DFT results

Q: What does scalar-relativistic r2SCAN give for the F–Co pair (neutral atoms, isolated) (spin-polarized (unrestricted), lowest state found)?
A: The net number of unpaired spins (0.9 Å apart) is 2, the net number of unpaired spins (1 Å apart) is 2, the net number of unpaired spins (1.1 Å apart) is 2, the net number of unpaired spins (1.2 Å apart) is 2, the net number of unpaired spins (1.3 Å apart) is 2 and the net number of unpaired spins (1.4 Å apart) is 2.

Q: What does r2SCAN+rVV10 give for HCOOH adsorbed on Ge(100)-(2×1), with one H on each dimer atom (coverage 0.78 per nm², intact)?
A: The shortest nonbonded distance from adsorbate H to surface H is 1.75 Å, the largest change in C-O bond length on adsorption is -0.013 Å, the largest change in O-H bond length on adsorption is 0.009 Å and the largest change in C-H bond length on adsorption is 0.000 Å.

Q: What does transition-state theory on HSE06-D3(BJ)//r2SCAN+rVV10 give for the reaction O-H* + Ru(EtCp)2 → O-Ru(EtCp)* + EtCpH (Ru(EtCp)2 = bis(ethylcyclopentadienyl)ruthenium) on amorphous SiO2 with a methylated surface, used as a model of SiOCH, having 2.8 Si-CH3 and 1.4 OH per square nanometer (10 Pa gas pressure, 1.45 nm² cell) (remark: not checked against measurements; one patch of a glass that a learned potential made; the slab may have a lower form)?
A: The Arrhenius activation energy of desorption of the gaseous product (250 °C) is 1.45 eV and the log10 of the rate constant of desorption of the gaseous product in s⁻¹ (250 °C) is 5.2.

Q: What does r2SCAN+rVV10 give for 2D SnTe (monolayer, SnS prototype) (biaxially strained by +4%, initialized in a polar state and then relaxed) (remark: not checked against measurements)?
A: The valence band maximum relative to the vacuum above (at 0.76 of the way from Γ to X) is -4.758 eV and the conduction band minimum relative to the vacuum above (at 0.80 of the way from Γ to X) is -3.541 eV.